Calculated properties

crystal, symmetry, method, remark, E_f [eV/atom]
hexagonal intermetallic Sc₃RuGa₂Zn₃, "P6̄2m, hexagonal", LDA, doubtful: it includes the strain energy of another functional's geometry, -0.43